With GGA-PBE, we obtain for cubic Laves phase HfW2 (+2% uniaxial strain along [111]) a lattice constant a of 7.640 Å, a density of 16.27 g/cm³, a mean distance to the nearest neighbour of 2.841 Å, a shortest distance from Hf to its first shell of neighbours of 3.143 Å, a longest distance from Hf to its first shell of neighbours of 3.362 Å and a mean transverse strain of -0.567 %. Measurements on unstrained HfW2 (Cu2Mg type, Fd-3m) find a density of 17.03 g/cm³. Measurements on unstrained HfW2 (MgCu2 type, Fd-3m) find a = 7.556 Å.
With HSE, we obtain for tetragonal BaMnSb2 (#139) (-1.5% uniaxial strain along [110]) a net moment of 0.00 μB per atom.
With PW91, we obtain for tetragonal ordered In0.25Ga0.25Al0.5P (#115) (remark: doubtful) a mean electron mass of 0.20 electron masses.
Calculations on tetragonal Sr2RuSnO6 (#87) (+1.6% biaxial strain in the (001) plane) with GGA-PBEsol yield a strain normal to the (001) plane of -1.079 %.
Calculations on ThTiB4 (Cmmm) with BLYP (remark: doubtful: it includes the strain energy of another functional's geometry) yield an energy of formation of -0.60 eV per atom.
Calculations on cubic ordered Sn0.125Si0.875 (#215) with GGA-PBE yield an energy of formation of 0.08 eV per atom.
Calculations on hexagonal TiCrAlC (#187) (P3m1 order with 0% unlike pairs) with MACE-MPA-0 (machine-learned potential) yield a transverse speed of sound in a polycrystal of 4.729 km/s and an elastic Debye temperature of 673.2 K.
Calculations on Ca2PbO4 (Pbam) with SCAN (remark: doubtful: it includes the strain energy of another functional's geometry) yield an energy of formation of -2.39 eV per atom.